Computed values

With DFT (r2SCAN), we obtain for a (10-1) slab of TiMoS3 in P2_1/m, No. 11 a surface energy of 0.2 J/m2.

With DFT (r2SCAN), we obtain for Co7NiSi16 in Fm-3m a formation energy of -0.4 eV/atom.

With DFT (r2SCAN), we obtain for Nb5Sn in P-3m1, No. 164 a magnetic moment of 0.0 μB/atom.

With DFT (r2SCAN), we obtain for PtGeBi in P2/m, No. 10 a density of 11.63 g/cm³, an energy above competing phases of 141 meV/atom, a cohesive energy of 4.14 eV/atom and a states at Fermi level of 0.41 per eV per atom.

With DFT (r2SCAN), we obtain for Ca6HfO8 in Fm-3m, No. 225 a formation energy of -3.4 eV/atom.

Calculations on GaSiSe in R-3m, No. 166 with r2SCAN+D4 yield a density of 4.21 g/cm³ and an energy above competing phases of 3 meV/atom.

Calculations on a (010) slab of BaMn2O3 in Immm, No. 71 (slab: large) with DFT (r2SCAN) yield an adsorption energy of H by r2SCAN of 0.55 eV.

Calculations on Lu2PtN2 in I4/mmm with DFT (r2SCAN) yield a formation energy of -1.6 eV/atom.

Calculations on Co15SiB16 in Cm, No. 8 with DFT (r2SCAN) yield a density of 7.36 g/cm³, an energy above competing phases of 68 meV/atom, a cohesive energy of 5.67 eV/atom and a states at Fermi level of 0.25 per eV per atom.

Calculations on InSbSe in Pm, No. 6 with r2SCAN+rVV10 yield a density of 5.22 g/cm³, an energy above competing phases of 28 meV/atom and a cohesive energy of 3.11 eV/atom.

With HSE06+D3, we obtain for stannite Cu2ZnGeS4 a computed band gap of 1.9 eV. In experiments on it, the band gap is 2.25 eV (stannite, 300 K, direct).

Calculations on a (10-11) slab of Pd2SnSb in P-6m2, No. 187 with DFT (r2SCAN) yield a surface energy of 0.9 J/m2.